Computed values

tetragonal BaCl2Hg2O2 (space group P4/mbm) was studied in r²SCAN, where its electron density-of-states effective mass equals 0.41 mₑ, its effective density of states in the conduction band at room temperature equals 6.5e+18 cm⁻³, its energy offset of the second conduction band from the first equals 1.05 eV, its m_h equals 1.2 mₑ, its density of states effective mass of holes equals 2.1 mₑ and its VB effective density of states at room temperature equals 7.6e+19 cm⁻³.
Within r2SCAN+rVV10, triclinic C12H12Br2CuN2O3 (space group P-1) is found to have an electron density-of-states effective mass of 19 mₑ, an effective density of states in the conduction band at room temperature of 2.1e+21 cm⁻³, an energy of the next same-spin conduction band above the lowest conduction band of 0.54 eV, a density of states effective mass of holes of 15 mₑ, a VB effective density of states at room temperature of 1.4e+21 cm⁻³ and a separation of the two highest valence bands in the VBM spin channel of 0.28 eV.